DFT results

## the reaction Nb(CH3NCH2)(N(CH3)2)* → Nb(N(CH3)2)* + CH3NCH2* on Si-terminated NbSi2(10-12)
optB88-vdW//rev-vdW-DF2 results
remark: this method puts whole depositions too far uphill
reaction energy for separately adsorbed reactants and products: 0.15 eV

## aqueous Ge-O scission with HF2⁻ as the etching species (GeH2(SiH3)-OH cluster for SiGe), explicit solvation by 3 further H2O, 1 mol dm⁻³ etchant, by an associative mechanism
LC-ωPBE-D3(BJ)/SMD//B3LYP-D4 results
remark: this method missed its lab check; the change with temperature is unreliable
log10 of the Eyring rate constant per bond (s⁻¹) at 80 °C and 1 M etchant: 3.6

## w-AlN:Dy with Dy at 33.3% of cation sites, fully relaxed, single Al32Dy16N48 SQS
r²SCAN+rVV10 results
remark: this method missed its lab check
square of the thickness-mode electromechanical coupling factor kt: 12.2 %

## one Y adatom on free-standing monolayer 1H-MoS2 carrying a columnar O double substitution of S
RPBE on r²SCAN+rVV10 geometries results
remark: not checked against measurements
energy barrier for passing through the monolayer from the landing site: 4.42 eV

## 4H-carborundum (P63mc), As_Si-O_C, 4H polytype, charge +2, spin 1/2, on the hexagonal site of C and the quasi-cubic site of Si, about Cs symmetry, nucleus: C with 4 Si at 1.87 to 1.89 Å, 4.64 Å from the atom with the most spin
HSE results
isotropic HFCC for ¹³C: 12.2 MHz
¹³C anisotropic hyperfine parameter b (A∥ = a + 2b): 2.37 MHz
spin-up minus spin-down electron count in the atom's Voronoi cell: 0.022 electrons
site-projected net spin of s character (PAW sphere): 0.002 electrons
net p-electron spin within the atom's projector augmented-wave sphere: 0.013 electrons

## non-crystalline SiO2 with 4.1 surface OH groups per square nanometer, reaction [C4H9O3P]H* + RuO4 → [C4H9O3P]ORuO2(OH)* at a full inhibitor layer of butylphosphonic acid (bound by BuPO3H2 + OH* → PC4H10O3* + H2O; 3.4 per nm²), surface cell area 1.45 nm²
HSE06-D3(BJ)//r²SCAN+rVV10 results
remark: not checked against measurements; one patch of a glass that a learned potential made; the slab has a lower form
energy of the adsorbed products relative to the separated reactants: -2.01 eV

## Ba-alloyed SrTiO3 perovskite with 1 Ba on the Sr sublattice per 4 formula units, (110) film clamped to the lattice of SrRuO3, space group Pm, pseudocubic axes a ≤ b
r²SCAN+rVV10 results
remark: not checked against measurements; functionals give different space groups; for one orientation of the dopants
a-axis length: 3.923 angstrom
lattice parameter b: 3.923 angstrom
cell length c: 3.910 angstrom
volume per f.u.: 60.17 Å^3
mean bridging-anion bond angle between neighbouring octahedra: 175.6 °
largest departure of a unit-cell angle from 90°: 0.4 °

## clean C54-TiSi2(001), C atom (in C6H7; bonded to H and 2 C, and to Ti of the surface; one of 4 alike) of reacted Pt(MeCp)Me3 (split into C3H9Pt (on Si and Ti) and C6H7 (on Ti)), areal coverage of 0.64 per square nanometer
r²SCAN on r²SCAN+rVV10 geometries results
remark: the thin slab distorts; the surface is metastable, as it has a lower form; other products may be lower
ground-state Bader charge of C: -0.18 e
Bader charge of C with the core hole (hole charge included): -1.28 e
Bader electrons gained by the adsorbate upon core-hole creation (overestimates the charge transfer): 0.67
range of initial-state C 1s core-level shifts among like atoms (max − min): 0.13 eV

## polar o-Hf0.5Zr0.5O2 with 6.25% of the cations replaced by Mg and 3.12% of the O sites left vacant as compensation, fully relaxed, single Hf15Zr15Mg2O62 SQS
r²SCAN+rVV10 results
V per cation: 33.43 Å^3
average anion off-centering along the polar direction, relative to the fluorite sites: 0.243 angstrom

## wurtzite GaN with La on 8.33% of the cation sites, (0001) film at +1% biaxial strain, one quasi-random Ga44La4N48 cell, lowest unconstrained path found for polarization reversal in 48 formula units
r²SCAN results
remark: not checked against measurements
ΔEsw (switching barrier): 81.1 meV per formula unit

## Si (elemental silicon), Cu_Si, charge -2, spin 1/2, about Cs symmetry, nucleus: Si with 4 Si at 2.36 Å, 7.54 Å from the atom with the most spin, mean of 2 alike
HSE results
remark: the isotropic part lacks core polarization
²⁹Si principal hyperfine coupling constant (smallest in magnitude): -14.7 MHz
intermediate-magnitude principal value of the ²⁹Si hyperfine tensor: -15.2 MHz
²⁹Si A-tensor eigenvalue of greatest magnitude: -22.2 MHz

## non-crystalline HfO2 with 6.7 surface OH groups per square nanometer, reaction O-H* + MoO2Cl2 → O-MoO2Cl* + HCl at a full inhibitor layer of 3-hexyne (bound by hexyne + H* → C6H11*; 2.5 per nm²), at a gas pressure of 10 Pa, in a 1.19 nm² simulation cell
transition-state theory on rev-vdW-DF2//r²SCAN+rVV10 results
remark: not checked against measurements; an unconfirmed saddle; one patch of a glass that a learned potential made; with estimated vibrations
Arrhenius Ea of the reaction from the adsorbed state at 400 °C: 0.62 eV
log10 of the forward rate constant from the adsorbed state (s⁻¹) at 400 °C: 7.2
lg of the reactive collision probability at the surface at 400 °C: -7.9

## Rh adatom on a free-standing 1T-SnS2 monolayer with a nearest-neighbour S divacancy across the layer, one vacancy in the top and one in the bottom face
RPBE on r²SCAN+rVV10 geometries results
remark: the same calculation in r2SCAN+rVV10 missed its lab check
Eb at the lowest-energy site, relative to the free atom (positive = bound): 5.04 eV
saddle-point energy for permeation relative to the free atom: -3.11 eV
energy change from an adatom on the pristine sheet to the most stable site: -0.98 eV
ΔETS for passing through the sheet (ref. adatom on pristine sheet): 0.95 eV

## GaAs (gallium(III) arsenide), V_Ga, charge q = -1, electron spin 1, symmetry ≈ C_3v
r²SCAN on HSE06 geometries results
remark: probably depends on the cell's size
total net spin on arsenic atoms: 1.73 electrons
total net spin on gallium atoms: 0.27 electrons

## an isolated pair of neutral B and Ca atoms, lowest electronic state found, positive if the Ca end is positive
scalar-relativistic r²SCAN results
electric dipole moment at an internuclear distance of 0.35 Å: 0.42 D
electric dipole moment at an internuclear distance of 0.4 Å: 0.01 D
electric dipole moment at an internuclear distance of 0.45 Å: -0.58 D
electric dipole moment at an internuclear distance of 0.5 Å: -1.27 D
electric dipole moment at an internuclear distance of 0.6 Å: 1.84 D
electric dipole moment at an internuclear distance of 0.7 Å: 2.44 D

## the aqueous cleavage of the Si-N bond of Si(NH2)2(OH)-NHSiH3 (a cluster model of silicon nitride) by H2F3⁻, 3 further explicit waters, etchant at 1 mol/L, an alternative to the lowest path found, associative path
PBE0-D3(BJ)/SMD//B3LYP-D4 results
remark: this method missed its lab check; ωB97M-V's Si-N barriers are far below those from measured etch rates
Gibbs energy of activation at 25 °C taken as the largest increase from the reactants or any preceding minimum: 48.0 kJ mol⁻¹

## clean copper (111) surface, bis(ethylcyclopentadienyl)ruthenium adsorbed on a full inhibitor layer of diethyl sulfide (bound by Et2S → C4H9S* + ½ H2; 2.7 per nm²), at a gas pressure of 10 Pa, in a 1.48 nm² simulation cell
transition-state theory on r²SCAN+rVV10 results
remark: not checked against measurements; with estimated vibrations
log10 of the equilibrium fractional coverage by the intact molecule at 250 °C, ignoring reactions: -8.9

## a-InGaZnO4 cooled at a rate of 3 × 10¹² K/s, O atom (bonded to 2 In and 1 Ga; 2.92 Å from the defect) at an O vacancy holding one H (charge -1; as H on metal; the missing O was bonded to 2 In and 1 Ga; nearest metals Ga at 1.5 Å, In at 1.8 Å, In at 2.3 Å, Zn at 3.1 Å and Zn at 3.2 Å)
HSE06 on r²SCAN geometries results
remark: such values missed their lab check; a learned potential made the glass; it may ionize in a larger cell; metals trap two of the electrons, and in HSE06 such forms are almost never as stable as charge +1
¹⁷O quadrupole coupling constant (C_Q): 4.29 MHz

## Al2O3-covered GaN(0001), Al atom (bonded to 3 O at 1.76 to 1.80 Å and 1 N at 1.86 Å; 0.9 Å into the amorphous Al2O3 from the interface at the N face (000-1) of GaN) in a stack
HSE results
remark: one small model of the interface; the glass has partly ordered
ground-state intrinsic atomic orbital (IAO) charge on the aluminum atom: 1.27 e

## In2O3 in the amorphous phase, In atom (bonded to 5 O; 3.38 Å from the defect) at interstitial H (charge +1; as a hydroxyl; nearest metals In at 2.6 Å, In at 2.7 Å, In at 2.8 Å, In at 2.9 Å and In at 3.1 Å)
r²SCAN results
remark: not checked against measurements; a learned potential made the glass; without the cell's charged background, about 0.2 eV higher per unit of positive charge; with the core hole its sign may differ
initial-state contribution to the In 1s binding energy shift from the average over In atoms in the defect-free film: -0.08 eV
initial-state In 1s core-level binding energy shift relative to the same atom in the defect-free structure: 0.13 eV

## gaseous ScCl2I, name: dichloroiodoscandium
ωB97M-V//ωB97X-D3(BJ) results
E(cation//cation) − E(cation//neutral): -0.41 eV
energy change of the anion on relaxation from the neutral geometry: -0.31 eV

## amorphous oxide of In and Zn in the atomic ratio 5:1, O atom (bonded to 2 In and 1 Zn; 2.72 Å from the defect) at interstitial H (charge -1; as H on metal; nearest metals Zn at 1.6 Å, In at 1.9 Å, In at 2.9 Å, Zn at 3.1 Å and In at 3.5 Å)
r²SCAN results
remark: such values missed their lab check; a learned potential made the glass; usually not the lowest form at this charge
¹⁷O quadrupole coupling constant (C_Q): 5.23 MHz
quadrupolar asymmetry parameter ηQ: 0.85

## amorphous 1:2:1 indium-gallium-zinc oxide, In atom (neighbours O at 2.11, 2.13, 2.17, 2.17, 2.23 and 2.36 Å; nearest metal Zn at 2.92 Å; 5.3 Å from the defect) at an O vacancy (charge +1; the missing O was bonded to 2 In and 1 Ga; nearest metals Ga at 1.9 Å, In at 2.2 Å, In at 2.3 Å, Zn at 2.9 Å and In at 3.7 Å)
HSE06 on r²SCAN geometries results
remark: not checked against measurements; a learned potential made the glass; this method's Ga and In couplings were 30 to 70% too small in two measured radicals; the isotropic part lacks core polarization; this form is never the stable one in HSE06
¹¹⁵In hyperfine tensor average (Axx + Ayy + Azz)/3: 56.7 MHz
¹¹⁵In hyperfine interaction along the principal axis of weakest coupling: 54.0 MHz
A_mid(¹¹⁵In) (hyperfine principal value of intermediate magnitude): 54.4 MHz
¹¹⁵In A-tensor principal value (largest by absolute value): 61.6 MHz

## hydrogenated amorphous silicon nitride (SiN:H) with 20% H (modelled as Si44N62H26), reaction Si-N + H2 → Si-H + H-N of one molecule with one Si-N bond, at one 1.75 Å bond picked for a low transition state, with the attacked Si bonded to 4 N, and the leaving N to 3 Si at angles of 116° and 133° to the bond
r²SCAN+rVV10 results
remark: the glass is a bond-switching model; other bonds change too; the attacked bond doesn't fully break
ZPE correction to the barrier measured from the separated reactants (free gas and empty glass): 0.13 eV